Calculated properties

| Compound | Symmetry | Theory | Atomic volume [Å^3/atom] |
|---|---|---|---|
| TaGeSi | Cm | PBEsol | 15.1 |
| Al2GaInO6 | Cm, No. 8 | PBEsol | 10.8 |